Simulation summary

Task: estimate the MACE-MPA-0 (machine-learned potential) result for the (110) face of WRu$_2$Si (No. 123) (8.1 Å thick film).
Answer: E$_{surf}$ 2.44 J/m^2

Q: What does r²SCAN+D3(BJ)-ATM give for the (110) face of VAgAl$_2$ (No. 123) (7.8 Å thick film)?
A: The E$_{surf}$ is 1.80 J/m^2.

Q: What does PBEsol+D3(BJ) give for the (11-20) face of CsRbHCl (No. 160) (4.5 Å thick film)?
A: The E$_{surf}$ is 0.31 J/m^2.

Task: estimate the PBEsol result for the (110) face of TiTaWAl (No. 99) (11.5 Å thick film).
Answer: E$_{surf}$ 2.49 J/m^2